## FeBi2F8(010) surface in C2/m, 7.3 Å film
HISS results
remark: doubtful: it includes the strain energy of another functional's geometry
surface energy σ: 0.4 J m⁻²

## ScZr4Ru5 in P4/mmm, (110) surface, 4.6 Å film
PET-MAD-S 1.6 (machine-learned potential) results
surface energy σ: 2.2 J m⁻²

## NaNiO2(010) surface in Pmmn, 6.8 Å film
optB88-vdW results
remark: doubtful: it includes the strain energy of another functional's geometry
surface energy σ: 0.6 J m⁻²

## PtPd2Te3Se3(11-20) surface in P3m1, 7.8 Å film
PBEsol results
surface energy σ: 0.9 J m⁻²

## ScNbP(010) surface in Pnma, 7.1 Å film
vdW-DF3-opt1 results
remark: doubtful: it includes the strain energy of another functional's geometry
surface energy σ: 2.3 J m⁻²

## ordered ScTe0.5Se0.5(11-20) surface in P-6m2, 9.7 Å film
WC results
remark: doubtful: it includes the strain energy of another functional's geometry
surface energy σ: 0.9 J m⁻²

## CsLiZrF6(11-20) surface in P312, 5.5 Å film
PET-MAD-S 1.6 (machine-learned potential) results
surface energy σ: 0.2 J m⁻²

## AgInBi(001) surface in Immm, 5.9 Å film
HSE06 results
remark: doubtful: it includes the strain energy of another functional's geometry
surface energy σ: 0.6 J m⁻²

## Ca2Au2Al(100) surface in C2/c, 14.8 Å film
HSE06 results
remark: doubtful: it includes the strain energy of another functional's geometry
surface energy σ: 0.6 J m⁻²

## SrCaZn2Sn2 in P3m1, (11-20) surface, 7.0 Å film
HSE06 results
remark: doubtful: it includes the strain energy of another functional's geometry
surface energy σ: 0.8 J m⁻²

## MgCd2STe2(11-20) surface in P3m1, 8.8 Å film
PBEsol results
surface energy σ: 0.3 J m⁻²

## HgBi2(10-10) surface in P-3m1, 7.8 Å film
PBEsol results
surface energy σ: 0.4 J m⁻²